[TPSS] RuNbO4 (Cmmm, orthorhombic) (remark: doubtful: it includes the strain energy of another functional's geometry): formation energy = -1.71 eV per atom